## O vacancy capturing one H in amorphous Sn-Zn-O (Sn:Zn = 1:2), per-site values, averaged
HSE06 results
remark: a learned potential made the glass; not checked against measurements; leaves out levels buried in the valence band, so may be too shallow; some of its traps are shallow in r2SCAN, and may ionise in a larger cell
occupied defect Kohn–Sham eigenvalue relative to the CBM, charge -1: -1.03 eV

## vacant O site in amorphous In–Sn oxide (In:Sn = 1:1), per-site values, averaged
HISS results
remark: a learned potential made the glass; leaves out levels buried in the valence band, so may be too shallow; some of its traps are shallow in r2SCAN, and may ionise in a larger cell
occupied defect Kohn–Sham eigenvalue relative to the CBM, charge 0: -1.48 eV